crystal, space group, functional, density of states within about 0.2 eV of the Fermi level [states/eV per atom], mean Fermi velocity [10⁵ m/s]
Pd₂BiSb, P6̄m2, PBEsol, 0.490, 7.812